surface reaction TiF₄(ads) + SiI₃(ads) → TiF₃(ads) + SiFI₃(ads) on Si-terminated C54 TiSi₂(111) / RPBE//rev-vdW-DF2 (remark: DFT didn't follow the whole path; further bonds break past the saddle) / activation barrier from the separately adsorbed reactants 1.56 eV
2H-MoS₂, Te on the S site (TeS), at the chemical-potential limit giving the lowest formation energy, Δμ(Te) = -0.35 eV, Δμ(S) = -1.39 eV (elemental references) / r2SCAN+rVV10 with HSE06 band edges (remark: not converged with the cell's size; not checked against measurements) / formation energy with Fermi level at valence band top (charge 0) 0.21 eV / formation energy with Fermi level in mid gap 0.21 eV
bare (110) face of RuAl, Br atom (bonded to 2 Ru of the surface) of reacted SiBr4 (split into BrSi (on Ru), 2 × Br (on Al and Ru) and Br (on Ru)), areal coverage of 1.00 per square nanometer / RPBE ΔSCF on r2SCAN+rVV10 geometries (remark: its lab check passed, but had no case like this; other products may be lower) / core-level Br 3d5/2 binding energy (from the Fermi level, calibrated to one measured line) 69.01 eV
β-phase Si₃N₄(0001) with 6.0 NH₂ and 6.0 NH per square nanometre and SiF₄ adsorbed on it, molecularly adsorbed at 0.67 per nm² / ωB97M-V//r2SCAN+rVV10 (remark: not checked against measurements) / adsorption energy (negative if bound) -0.77 eV